Calculated properties

Calculations on Al4RuOs (100) (C2/m) (8.4 Å film) with MS2 (remark: doubtful: it includes the strain energy of another functional's geometry) yield a γ_surf of 2.09 J/m².

With GGA-PBE, we obtain for NiCo2Si6 (100) (Immm) (5.7 Å film) a γ_surf of 1.62 J/m².

With DFT-LDA, we obtain for the (001) surface of eta-AuSn4 (Ccce) (12.9 Å film) (remark: doubtful: it includes the strain energy of another functional's geometry) a γ_surf of 0.68 J/m².

Measurements on SiO2 (amorphous) find a mean surface energy of 0.259 J/m² (296 K, surface enthalpy, dried precipitated silica gel, heat of solution calorimetry). Calculations on silica (010) (Pna21) (14.1 Å film) with GGA-PBEsol yield a γ_surf of 2.02 J/m².